Within DFT (r2SCAN), AlPtIrSc (F-43m) is found to have an electronic DOS at the Fermi energy of 0.54 per eV per atom.
Within DFT (r2SCAN), Ni5BaSb3 (Cmcm) is found to have an electronic DOS at the Fermi energy of 0.55 per eV per atom.
Within DFT (r2SCAN), GaPt2YGe (P4/nmm) is found to have an electronic DOS at the Fermi energy of 0.45 per eV per atom.
In3PtLa3Ge2 (P-62m) was studied in DFT (r2SCAN), where its electronic DOS at the Fermi energy equals 0.46 per eV per atom.
Ir4Ni (I4/m) was studied in DFT (r2SCAN), where its electronic DOS at the Fermi energy equals 1.01 per eV per atom.
Within DFT (r2SCAN), AlLa7 (Fm-3m) is found to have an electronic DOS at the Fermi energy of 1.09 per eV per atom.
Within DFT (r2SCAN), GaPd2Mg3Y3 (P-62m) is found to have an electronic DOS at the Fermi energy of 0.77 per eV per atom.
Sn6Fe6Tb (Cmcm) was studied in DFT (r2SCAN), where its electronic DOS at the Fermi energy equals 0.36 per eV per atom.
SnGa2In9 (P4/mmm) was studied in DFT (r2SCAN), where its electronic DOS at the Fermi energy equals 0.43 per eV per atom.
HfCoGe (Pnma) was studied in DFT (r2SCAN), where its electronic DOS at the Fermi energy equals 0.41 per eV per atom.
Cu2S (P21) was studied in DFT (r2SCAN), where its electronic DOS at the Fermi energy equals 0.014 per eV per atom.
Within r²SCAN+rVV10, Ge5Te6 (C2/m) is found to have an electronic DOS at the Fermi energy of 0.54 per eV per atom.
Within DFT (r2SCAN), IrNi2V (I-4m2) is found to have an electronic DOS at the Fermi energy of 0.75 per eV per atom.
SnNb2Ti (Ama2) was studied in DFT (r2SCAN), where its electronic DOS at the Fermi energy equals 1.27 per eV per atom.
BaCu2Sb3 (I4/mmm) was studied in r²SCAN+rVV10, where its electronic DOS at the Fermi energy equals 0.24 per eV per atom.
Within DFT (r2SCAN), Rh3Y (R-3m) is found to have an electronic DOS at the Fermi energy of 0.91 per eV per atom.
Within DFT (r2SCAN), AuRh3La2Sb4 (P-4m2) is found to have an electronic DOS at the Fermi energy of 0.39 per eV per atom.
Within DFT (r2SCAN), Ga5Sr2Ge3 (P-4m2) is found to have an electronic DOS at the Fermi energy of 0.25 per eV per atom.
LaScRuGe2 (I-4m2) was studied in DFT (r2SCAN), where its electronic DOS at the Fermi energy equals 0.56 per eV per atom.
Ni3BaP3 (Pm-3n) was studied in DFT (r2SCAN), where its electronic DOS at the Fermi energy equals 0.68 per eV per atom.
LaCoAg (C2/m) was studied in DFT (r2SCAN), where its electronic DOS at the Fermi energy equals 0.55 per eV per atom.
Within DFT (r2SCAN), Ba2AuAl7 (P4mm) is found to have an electronic DOS at the Fermi energy of 0.33 per eV per atom.
Ta2W (I4/mmm) was studied in DFT (r2SCAN), where its electronic DOS at the Fermi energy equals 0.89 per eV per atom.
Within DFT (r2SCAN), Ba3Pt7In2 (R-3m) is found to have an electronic DOS at the Fermi energy of 0.46 per eV per atom.
Within DFT (r2SCAN), CsRh2O4 (Pmmn) is found to have an electronic DOS at the Fermi energy of 0.55 per eV per atom.
Ga2ZnPtLa (Imm2) was studied in DFT (r2SCAN), where its electronic DOS at the Fermi energy equals 0.44 per eV per atom.
Np2Rb5Cl12 (P-1) was studied in r²SCAN+U, where its electronic DOS at the Fermi energy equals 0.45 per eV per atom.
Within DFT (r2SCAN), MgYLa (Cmcm) is found to have an electronic DOS at the Fermi energy of 0.92 per eV per atom.
Ta2Ba3S7 (I4/mmm) was studied in r²SCAN+rVV10, where its electronic DOS at the Fermi energy equals 0.20 per eV per atom.
In5Ni11 (P2/m) was studied in DFT (r2SCAN), where its electronic DOS at the Fermi energy equals 0.62 per eV per atom.
Within DFT (r2SCAN), Al2V3N (P4132) is found to have an electronic DOS at the Fermi energy of 0.39 per eV per atom.
RuMoMg2 (P4mm) was studied in DFT (r2SCAN), where its electronic DOS at the Fermi energy equals 0.30 per eV per atom.